First-principles data

Q: What does DFT (r2SCAN) give for C at the asymmetric 35.4° grain boundary (1 -4 1)/(-11 -4 5) (Σ27) in fcc Cu (lowest arrangement found, 4.92 solute atoms per nm²) (remark: not checked against measurements; a lower structure may exist)?
A: The E_seg relative to the most stable site in bulk Cu, averaged per solute atom (negative if bound) is -1.28 eV.